Simulation summary

awaruite (Ni3Fe) | PET-OMat-S (machine-learned potential) | energy relative to the P2/m structure -45.65 meV/atom
orthorhombic perovskite lanthanum scandate | rev-vdW-DF2 | energy relative to the P2/m structure -209.3 meV/atom
RuRhAl2 in Fm-3m | PET-MAD-S 1.6 (machine-learned potential) | energy relative to the P2/m structure 0.60 meV/atom
CoAl (cobalt aluminide) in R-3m | PET-OMat-S (machine-learned potential) | energy relative to the P2/m structure 169.0 meV/atom
CoCu in R-3m | vdW-DF-C09 (remark: doubtful: it includes the strain energy of another functional's geometry) | energy relative to the P2/m structure 3.02 meV/atom
TaW in Pm-3m | r²SCAN (remark: doubtful: it includes the strain energy of another functional's geometry) | energy relative to the P2/m structure -48.34 meV/atom
ordered In0.75Ga0.25N in P3m1 | r2SCAN+D4 (remark: doubtful: it includes the strain energy of another functional's geometry) | energy relative to the P2/m structure -232.9 meV/atom
ordered Zr0.5Ti0.5N in R-3m | RPBE (remark: doubtful: it includes the strain energy of another functional's geometry) | energy relative to the P2/m structure -5.22 meV/atom
TiNbN2 in I41/amd | LAK (remark: doubtful: it includes the strain energy of another functional's geometry) | energy relative to the P2/m structure 11.22 meV/atom
Co3Ni in P63/mmc | EAM (force field) | energy relative to the P2/m structure 53.22 meV/atom
BiSb in Fm-3m | RPBE (remark: doubtful: it includes the strain energy of another functional's geometry) | energy relative to the P2/m structure 31.58 meV/atom
NbMo in R-3m | AM05 (remark: doubtful: it includes the strain energy of another functional's geometry) | energy relative to the P2/m structure 351.0 meV/atom